Calculated properties

Compound	Case	Theory	Remark	Core-level C 1s binding-energy shift (relative to C bonded to 3 H and O in gaseous SiMe2(OMe)2) [eV]	Initial-state part of the C 1s shift (relative to C bonded to 3 H and O in gaseous SiMe2(OMe)2) [eV]	Final-state (screening) part of the C 1s shift (relative to C bonded to 3 H and O in gaseous SiMe2(OMe)2) [eV]
low-cristobalite SiO2 (101) facet terminated by single silanols at 4.9/nm²	C atom (in C3H9O4Si; bonded to 3 H and O; one of 2 alike) of the adsorbed product of the step O-SiMe2(OMe)* + O3 → O-SiMe(OMe)(OOOMe)* (earlier: SiMe2(OMe)2 binds at O-H and loses OMe as MeOH), surface coverage 0.61 nm⁻²	r2SCAN ΔSCF on r2SCAN+rVV10 geometries	not checked against measurements; the product may have lower forms	0.04	0.80	-0.76